Computed values

Task: estimate the transition-state theory on r²SCAN+rVV10 result for the reaction O-H* + Hf(NEtMe)4 → O-Hf(NEtMe)3* + HNEtMe (Hf(NEtMe)4 = tetrakis(ethylmethylamido)hafnium) at a full inhibitor layer of acetic acid (bound by AcOH + OH* → C2H3O2* + H2O; 3.4 per nm²), less one molecule per cell, on a-SiO2 (4.1 OH/nm²) (1.45 nm² cell, gas at 10 Pa) (remark: not checked against measurements; one patch of a glass that a learned potential made; the separated products may be too high; the slab has a lower form; with estimated vibrations).
Answer: Arrhenius activation energy of desorption of the gaseous product (250 °C) 0.55 eV, log10 of the prefactor of desorption of the gaseous product in s⁻¹ (250 °C) 18.1 and log10 of the rate constant of desorption of the gaseous product in s⁻¹ (250 °C) 12.8

Q: What does transition-state theory on ωB97M-V//r²SCAN+rVV10 give for the reaction N-H* + SiH4 → N-SiH3* + H2 on amorphous Si3N4 with 4.3×10¹⁴ cm⁻² NH2 and 4.3×10¹⁴ cm⁻² NH (1.16 nm² cell, gas at 10 Pa) (remark: not checked against measurements; its edge-sharing tetrahedra may be unusually reactive; one patch of a glass that a learned potential made; the slab has a lower form)?
A: The Arrhenius activation energy of desorption of the gaseous product (250 °C) is 0.01 eV and the log10 of the rate constant of desorption of the gaseous product in s⁻¹ (250 °C) is 12.5.

Q: What does transition-state theory on ωB97M-V//r²SCAN+rVV10 give for the reaction OH* + BuNH2 → C4H10N* + H2O (BuNH2 = butylamine) on a-HfO2 (6.7 OH/nm²) (1.19 nm² cell, gas at 10 Pa) (remark: not checked against measurements; one patch of a glass that a learned potential made)?
A: The Arrhenius activation energy of desorption of the gaseous product (250 °C) is 0.69 eV and the log10 of the rate constant of desorption of the gaseous product in s⁻¹ (250 °C) is 10.1.